CCSD(T)//PBE0-D3(BJ) run on gas-phase reaction Zr(CF3)Cl3 → ZrCl3 + CF3 (remark: not checked against measurements) finished: bond dissociation enthalpy at 298 K = 267.7 kJ/mol